ordered Na0.5Li0.5MgBN2 (space group C222); DFT-HSE06 (remark: doubtful: it includes the strain energy of another functional's geometry); E_mix (ref. LiMgBN2 and NaMgBN2, both I-4m2): -2.604 meV/atom